When TiSi (Pnma) is measured, the formation enthalpy is -39.2 kcal/mol (orthorhombic). MS2 gives FeB-type titanium monosilicide (remark: doubtful: it includes the strain energy of another functional's geometry) a formation energy from the elements of -0.7 eV/atom. PBE+D3 predicts that rhombohedral LiIn (R-3m, no. 166) has a formation energy from the elements of -0.2 eV/atom.